DFT results

[r2SCAN meta-GGA] a regular Si-Si bond near the interface of SiO2 on Si0.75Ge0.25(001) strained to Si, 1.4 Å into the Si0.75Ge0.25 from interface 1, at a site bonded to 1 O + 3 Si (remark: one site in one model; one charge is only metastable; the same calculation in HSE06 missed its lab check): (+2/0) charge transition level above the VBM of Si0.75Ge0.25 = -1.07 eV